Computed values

With r2SCAN+rVV10, we obtain for ZnCd2Hg2Te5 (space group Cm, monoclinic) a shear elastic modulus of 15 GPa and an E of 41 GPa.

With r2SCAN meta-GGA, we obtain for Pd5Mg2 (space group C2/m, monoclinic) a shear elastic modulus of 45 GPa and an E of 122 GPa.

With r2SCAN meta-GGA, we obtain for anti-ThCr2Si2-type BiGd2O2 a shear elastic modulus of 35 GPa and an E of 91 GPa.

With r2SCAN meta-GGA, we obtain for Ga2In6PtO8 (space group Fm-3m, cubic) a shear elastic modulus of 59 GPa and an E of 157 GPa.

With r2SCAN meta-GGA, we obtain for cobalt digermanide (CoGe2) (space group I4/mcm, tetragonal) a shear elastic modulus of 80 GPa and an E of 203 GPa.

With r2SCAN meta-GGA, we obtain for Ga3ScN4 (space group Cm, monoclinic) a shear elastic modulus of 80 GPa and an E of 208 GPa.

With r2SCAN+rVV10, we obtain for Cu6I5Br (space group Cm) a shear elastic modulus of 15 GPa and an E of 40 GPa.

Calculations on Ti3O4 (space group I4/mmm, tetragonal) with r2SCAN meta-GGA yield a shear elastic modulus of 119 GPa and an E of 306 GPa.

With r2SCAN meta-GGA, we obtain for CoMn5 (space group Cmmm, orthorhombic) a shear elastic modulus of 63 GPa and an E of 155 GPa.

Calculations on CaMgS2 (space group R-3m) with r2SCAN meta-GGA yield a shear elastic modulus of 45 GPa and an E of 112 GPa.

Calculations on Zn2CaN2 (space group P-3m1, trigonal) with r2SCAN meta-GGA yield a shear elastic modulus of 90 GPa and an E of 221 GPa.

Calculations on Tl3SiTe3 (space group P-1, triclinic) with r2SCAN+rVV10 yield a shear elastic modulus of 8 GPa and an E of 21 GPa.

Calculations on Nb2Cr2C3 (space group P4/mmm) with DFT (PBEsol) yield a shear elastic modulus of 164 GPa and an E of 393 GPa.

With r2SCAN meta-GGA, we obtain for Ga3Fe3Mn2 (space group C2/m, monoclinic) a shear elastic modulus of 39 GPa and an E of 104 GPa.

With r2SCAN meta-GGA, we obtain for Cr3Cu2SbS8 (space group R-3m, rhombohedral) a shear elastic modulus of 48 GPa and an E of 124 GPa.

Calculations on CsSrH3 (space group Pm-3m) with r2SCAN meta-GGA yield a shear elastic modulus of 16 GPa and an E of 37 GPa.

Calculations on AlCuY (space group P-62m, hexagonal) with r2SCAN meta-GGA yield a shear elastic modulus of 45 GPa and an E of 116 GPa.

Calculations on ZnBa (space group Pm-3m, cubic) with r2SCAN meta-GGA yield a shear elastic modulus of 16 GPa and an E of 39 GPa.

Calculations on NiTi3C (space group Cmcm, orthorhombic) with r2SCAN meta-GGA yield a shear elastic modulus of 89 GPa and an E of 227 GPa.

With r2SCAN meta-GGA, we obtain for Ga2MgGeN4 (space group Pmn21, orthorhombic) a shear elastic modulus of 102 GPa and an E of 257 GPa.

With r2SCAN meta-GGA, we obtain for Pt3Fe13 (space group Pm-3m, cubic) a shear elastic modulus of 75 GPa and an E of 200 GPa.

With r2SCAN+rVV10, we obtain for CdIn2GeN4 (space group I-42m) a shear elastic modulus of 62 GPa and an E of 165 GPa.

Calculations on SnMgLi2S4 (space group I-4, tetragonal) with r2SCAN meta-GGA yield a shear elastic modulus of 17 GPa and an E of 45 GPa.

Calculations on SrGe6N8 (space group Imm2) with r2SCAN meta-GGA yield a shear elastic modulus of 73 GPa and an E of 182 GPa.